{"formula": "TlKCl2", "sg": "R-3m", "case": "neutral missing K atom, pure-element reservoirs, 28-atom supercell", "xc": "mBEEF", "remark": "doubtful: it includes the strain energy of another functional's geometry", "E_form [eV]": 5.07}
{"formula": "Pt3Ge2", "sg": "Cmcm", "case": "Sn substituting for Ge (7-fold site), substitution level 1/12", "xc": "BEEF-vdW", "DOS near E_F (about ±0.4 eV) [states/eV per atom]": 0.390}
{"formula": "LiTlCl4", "sg": "C2/m", "case": "sheet, 1 layer", "xc": "HSE06+D3", "E_vac − E_CBM [eV]": 5.28}
{"formula": "Au3Na2KAs2", "sg": "R-3m", "xc": "hybrid DFT (HSE06)", "remark": "doubtful", "electron effective mass m* [m0]": 0.19}